{"formula": "Ti2N", "sg": "No. 136", "case": "boron in an interstitial position (B_i), another low-energy configuration, substitutional B on the N sublattice with the ejected N left off-lattice, B with 6 Ti and 1 N neighbors and 0.18 Å from the closest N site of the perfect crystal", "xc": "DFT-r2SCAN", "smallest ħω of the three localized B modes in a rigid host lattice [meV]": 70, "B vibrational energy ħω (middle of three modes, frozen host lattice) [meV]": 83, "vibrational quantum hν of B in a rigid host (stiffest of three modes) [meV]": 84}
{"formula": "MoSi2", "sg": "No. 139", "case": "boron in an interstitial position (B_i), most favorable position, B surrounded by 4 Si and 4 Mo atoms", "xc": "DFT-r2SCAN", "smallest ħω of the three localized B modes in a rigid host lattice [meV]": 62, "B vibrational energy ħω (middle of three modes, frozen host lattice) [meV]": 86, "vibrational quantum hν of B in a rigid host (stiffest of three modes) [meV]": 86}
{"formula": "IrO2", "sg": "No. 136", "case": "diffusion of interstitial boron, rate-limiting saddle for three-dimensional diffusion, B bonded to 2 O, with host Ir atoms pushed off their ideal sites", "xc": "DFT-r2SCAN", "lower vibrational energy ħω of B perpendicular to the migration path (host atoms fixed) [meV]": 102, "higher B vibrational frequency ħω normal to the jump path in a rigid host lattice [meV]": 128}
{"formula": "Mo2C", "sg": "No. 60", "case": "V_C–B complex, nearest neighbors of B: 6 Mo", "xc": "DFT-r2SCAN", "smallest ħω of the three localized B modes in a rigid host lattice [meV]": 81, "B vibrational energy ħω (middle of three modes, frozen host lattice) [meV]": 85, "vibrational quantum hν of B in a rigid host (stiffest of three modes) [meV]": 88}